DFT results

## Cs4As2O7 [Cm, #8]
PBE results
total magnetic moment per atom: 0.00 Bohr magnetons per atom

## BaFeO4 [Pnma, #62]
r2SCAN+U results
total magnetic moment per atom: 0.00 Bohr magnetons per atom

## PdMoF7 [Imma]
r2SCAN+U results
total magnetic moment per atom: 0.11 Bohr magnetons per atom

## RbV2NS2 [P4/mmm, #123]
r2SCAN+rVV10 results
total magnetic moment per atom: 0.00 Bohr magnetons per atom

## B2C [P4/mmm, #123]
HSE06 results
total magnetic moment per atom: 0.00 Bohr magnetons per atom

## KBiP2S6 [P21]
r2SCAN+rVV10 results
total magnetic moment per atom: 0.00 Bohr magnetons per atom

## hexagonal Mg3BN3
PBEsol results
total magnetic moment per atom: 0.00 Bohr magnetons per atom

## PbGeF6 [R-3, #148]
r2SCAN results
total magnetic moment per atom: 0.00 Bohr magnetons per atom